{"formula": "Si4CGe3", "sg": "P3m1", "case": "(11-20) surface plane, 7.4 Å thick film", "xc": "vdW-DF2", "conduction band minimum below the vacuum level [eV]": 4.63}
{"formula": "Cs3YF6", "sg": "P-1", "case": "neutral F vacancy defect (site 3 of 3), 30 atoms per supercell, pure elements as reference", "xc": "PBEsol", "defect formation enthalpy ΔHf [eV]": 6.22}
{"formula": "FeCoSi", "sg": "Pnma", "xc": "vdW-DF-cx", "remark": "doubtful: it includes the strain energy of another functional's geometry", "heat of formation [eV per atom]": -0.41}
{"formula": "Zr3SiO", "sg": "Cmcm", "case": "Pb substituting for Zr (site 2 of 2), 5.56% Pb", "xc": "r²SCAN", "average DOS within approximately ±0.4 eV of the Fermi level [states/eV per atom]": 0.434}
{"formula": "Sr2H3B5O11", "sg": "C2", "case": "N substituting for O (site 6 of 6), 1/22 substitution", "xc": "M05", "calculated E_LUMO − E_HOMO [eV]": 3.920, "net magnetic moment of the simulation cell (spin only) [μ_B]": 1, "largest local spin magnetic moment μ_spin [μ_B]": 0.637}
{"formula": "CaIn6Sn", "sg": "P4/mmm", "case": "neutral In vacancy defect (site 2 of 2), 32-atom supercell", "xc": "PBEsol", "average DOS within approximately ±0.4 eV of the Fermi level [states/eV per atom]": 0.452}
{"formula": "PbB2Se4", "sg": "I422", "case": "Bi substituting for Se, 1/16 substitution", "xc": "r²SCAN", "net magnetic moment of the simulation cell (spin only) [μ_B]": 1, "largest local spin magnetic moment μ_spin [μ_B]": 0.170}
{"formula": "LaAlF6", "sg": "Fm-3m", "xc": "PBEsol", "remark": "doubtful", "direction-averaged hole mass mh (harmonic mean) [m0]": 5.639}
{"formula": "Si4C", "sg": "I41/amd", "case": "As substituting for Si (next to 2 C), 1/40 substitution", "xc": "rVV10", "average DOS within approximately ±0.4 eV of the Fermi level [states/eV per atom]": 0.138}
{"formula": "Y2Zr2N3", "sg": "C2/m", "xc": "LDA (VWN)", "average DOS within approximately ±0.2 eV of the Fermi level [states/eV per atom]": 0.368}
{"formula": "In2Ge2O7", "sg": "Fd-3m", "case": "Cu substituting for Ge, 1 in 8", "xc": "SCAN0", "calculated E_LUMO − E_HOMO [eV]": 1.953, "net magnetic moment of the simulation cell (spin only) [μ_B]": 1, "largest local spin magnetic moment μ_spin [μ_B]": 0.667}
{"formula": "CoPtNiSi6", "sg": "P3m1", "case": "neutral Ni vacancy defect, 36 atoms per supercell, pure elements as reference", "xc": "MACE-MPA-0 (machine-learned potential)", "defect formation enthalpy ΔHf [eV]": 2.40}
{"formula": "Hg4PoTe3", "sg": "Pm-3m", "xc": "HSE06", "average DOS within approximately ±0.4 eV of the Fermi level [states/eV per atom]": 0.441, "ΔE_mix vs. Fm-3m HgPo and Fm-3m HgTe [meV per atom]": 3.729}
{"formula": "Mo3CoNi2Si3", "sg": "Imm2", "xc": "BEEF-vdW", "average DOS within approximately ±0.2 eV of the Fermi level [states/eV per atom]": 0.852}
{"formula": "MnCoGe", "sg": "Pnma", "xc": "r²SCAN", "heat of formation [eV per atom]": -0.24}
{"formula": "PuPt2Si2", "sg": "P4/nmm", "xc": "HSE12s", "remark": "not the ground state", "average DOS within approximately ±0.4 eV of the Fermi level [states/eV per atom]": 0.378, "spin polarization near the Fermi level [%]": -2.52, "largest local spin magnetic moment μ_spin [μ_B]": 4.941}
{"formula": "Si4GeCSn2", "sg": "Pm", "xc": "PBEsol", "remark": "doubtful: the cell and its end members may not have kept one structure", "ΔE_mix vs. P2/m Si2GeSn and P2/m Si2CSn [meV per atom]": 72.05}
{"formula": "Ba2Mg3Si4", "sg": "P-1", "xc": "rMS-RPBEl", "average DOS within approximately ±0.4 eV of the Fermi level [states/eV per atom]": 0.258}
{"formula": "Sc2SiS", "case": "(11-20)-oriented slab, film thickness ~7 Å, {110}-oriented with respect to the parent cubic axes", "xc": "PBEsol", "workfunction [eV]": 3.88}
{"formula": "MnSnSe4", "sg": "C2/m", "xc": "HSE06", "net spin moment [Bohr magnetons per atom]": 0.50}
{"formula": "CrAl", "sg": "P4/nmm", "case": "(110) surface plane, 12.6 Å thick film", "xc": "PET-OMat-S (machine-learned potential)", "γ_surf [J/m^2]": 1.89}
{"formula": "Ba3Ga2Ge2", "sg": "Immm", "case": "Pb substituting for Ga, 1/10 substitution", "xc": "r2SCAN+rVV10", "average DOS within approximately ±0.4 eV of the Fermi level [states/eV per atom]": 0.377}
{"formula": "Y5HfN6", "sg": "C2/m", "xc": "r²SCAN", "heat of formation [eV per atom]": -1.99}
{"formula": "Hf3Cu4Si4", "sg": "C2/m", "case": "neutral Si vacancy defect (9-fold site), 33 atoms per supercell, pure elements as reference", "xc": "r²SCAN", "defect formation enthalpy ΔHf [eV]": 2.47}